DFT results

Task: estimate the r²SCAN + SOC result for SnScSe₃ (No. 36) (remark: The undoped crystal's own electrons and holes change the coefficient by 10 μV/K or more up to 10²¹ per cm³ at 300 K, up to 10²¹ at 600 K and up to 10²¹ at 900 K, and the second set's often at heavier doping and lower temperature too. Those values, of which some even have their sign reversed, hang on the overlap, and on giving electrons and holes the same relaxation time. r2SCAN can close a real gap. HSE06 gives these bands no gap).
Answer: thermoelectric power of the undoped crystal at 300 K with density-of-states scattering -1 uV/K, thermoelectric power of the undoped crystal at 600 K with density-of-states scattering -2 uV/K and thermoelectric power of the undoped crystal at 900 K with density-of-states scattering -5 uV/K

Task: estimate the HSE06 + SOC result for Ag₃K₃As₂ (No. 166).
Answer: thermoelectric power of the undoped crystal at 900 K with density-of-states scattering -807 uV/K

Task: estimate the r²SCAN + SOC result for Pt₃Cs₂Se₄ (No. 69).
Answer: thermoelectric power of the undoped crystal at 900 K with density-of-states scattering 319 uV/K

Q: What does r²SCAN + SOC give for SnHgCa (No. 186) (remark: The undoped crystal's own electrons and holes change the coefficient by 10 μV/K or more up to 10²⁰ per cm³ at 300 K, up to 10²⁰ at 600 K and up to 10²⁰ at 900 K, and the second set's often at heavier doping and lower temperature too. Those values, of which some even have their sign reversed, hang on the overlap, and on giving electrons and holes the same relaxation time. r2SCAN can close a real gap. HSE06 gives these bands no gap)?
A: The thermoelectric power of the undoped crystal at 300 K with density-of-states scattering is 33 uV/K, the thermoelectric power of the undoped crystal at 600 K with density-of-states scattering is 41 uV/K and the thermoelectric power of the undoped crystal at 900 K with density-of-states scattering is 37 uV/K.

Task: estimate the HSE06 + SOC result for grumiplucite (HgBi₂S₄).
Answer: thermoelectric power of the undoped crystal at 900 K with density-of-states scattering -655 uV/K

Task: estimate the r²SCAN + SOC result for Bi₂TbLi₃ (No. 164) (remark: The undoped crystal's own electrons and holes change the coefficient by 10 μV/K or more up to 10²⁰ per cm³ at 300 K, up to 10²⁰ at 600 K and up to 10²⁰ at 900 K, and the second set's often at heavier doping and lower temperature too. Those values, of which some even have their sign reversed, hang on the overlap, and on giving electrons and holes the same relaxation time. r2SCAN can close a real gap. In the DFT code and without spin-orbit coupling, HSE06 gives these bands a gap of 0.02 eV).
Answer: thermoelectric power of the undoped crystal at 300 K with density-of-states scattering 31 uV/K, thermoelectric power of the undoped crystal at 600 K with density-of-states scattering 61 uV/K and thermoelectric power of the undoped crystal at 900 K with density-of-states scattering 63 uV/K

Q: What does HSE06 + SOC give for PtS (P42/m)?
A: The thermoelectric power of the undoped crystal at 600 K with density-of-states scattering is -965 uV/K and the thermoelectric power of the undoped crystal at 900 K with density-of-states scattering is -646 uV/K.

Task: estimate the r²SCAN + SOC result for cesium silver indium chloride double perovskite.
Answer: thermoelectric power of the undoped crystal at 900 K with density-of-states scattering -838 uV/K

Task: estimate the HSE06 + SOC result for ZrCuKSe₃ (No. 63).
Answer: thermoelectric power of the undoped crystal at 600 K with density-of-states scattering 644 uV/K and thermoelectric power of the undoped crystal at 900 K with density-of-states scattering 403 uV/K

Q: What does r²SCAN + SOC give for SnCa₃H₂ (No. 63) (remark: The undoped crystal's own electrons and holes change the coefficient by 10 μV/K or more up to 10¹⁹ per cm³ at 600 K and up to 10²⁰ at 900 K, and the second set's often at heavier doping and lower temperature too. Those values, of which some even have their sign reversed, hang on the gap, and on giving electrons and holes the same relaxation time. r2SCAN usually makes a gap too narrow. HSE06 gives these bands a gap of 0.51 eV)?
A: The thermoelectric power of the undoped crystal at 300 K with density-of-states scattering is -455 uV/K, the thermoelectric power of the undoped crystal at 600 K with density-of-states scattering is -308 uV/K and the thermoelectric power of the undoped crystal at 900 K with density-of-states scattering is -239 uV/K.

Q: What does HSE06 + SOC give for AlCdSbS (No. 160)?
A: The thermoelectric power of the undoped crystal at 600 K with density-of-states scattering is -568 uV/K and the thermoelectric power of the undoped crystal at 900 K with density-of-states scattering is -420 uV/K.

Q: What does r²SCAN + SOC give for Ag₃SeO₃F₃ (No. 146) (remark: The undoped crystal's own electrons and holes change the coefficient by 10 μV/K or more up to 10²¹ per cm³ at 300 K, up to 10²¹ at 600 K and up to 10²¹ at 900 K, and the second set's often at heavier doping and lower temperature too. Those values, of which some even have their sign reversed, hang on the overlap, and on giving electrons and holes the same relaxation time. r2SCAN can close a real gap. HSE06 gives these bands a gap of 0.95 eV; The holes are so heavy that they may hop rather than move in bands, which the calculation assumes)?
A: The thermoelectric power of the undoped crystal at 300 K with density-of-states scattering is -51 uV/K, the thermoelectric power of the undoped crystal at 600 K with density-of-states scattering is -48 uV/K and the thermoelectric power of the undoped crystal at 900 K with density-of-states scattering is -47 uV/K.

Task: estimate the HSE06 + SOC result for MgBa₂SbAs (No. 36).
Answer: thermoelectric power of the undoped crystal at 600 K with density-of-states scattering -620 uV/K and thermoelectric power of the undoped crystal at 900 K with density-of-states scattering -493 uV/K

Q: What does r²SCAN + SOC give for AgHg2InS4 (Cm) (remark: The undoped crystal's own electrons and holes change the coefficient by 10 μV/K or more up to 10¹⁹ per cm³ at 300 K, up to 10²⁰ at 600 K and up to 10²⁰ at 900 K, and the second set's often at heavier doping and lower temperature too. Those values, of which some even have their sign reversed, hang on the gap, and on giving electrons and holes the same relaxation time. r2SCAN usually makes a gap too narrow. HSE06 gives these bands a gap of 0.68 eV)?
A: The thermoelectric power of the undoped crystal at 300 K with density-of-states scattering is -112 uV/K, the thermoelectric power of the undoped crystal at 600 K with density-of-states scattering is -71 uV/K and the thermoelectric power of the undoped crystal at 900 K with density-of-states scattering is -60 uV/K.

Q: What does r²SCAN + SOC give for MoO₃ (molybdenum trioxide) (No. 7)?
A: The thermoelectric power of the undoped crystal at 900 K with density-of-states scattering is -613 uV/K.

Task: estimate the HSE06 + SOC result for WBa₂S₅ (No. 107).
Answer: thermoelectric power of the undoped crystal at 600 K with density-of-states scattering 86 uV/K and thermoelectric power of the undoped crystal at 900 K with density-of-states scattering -9 uV/K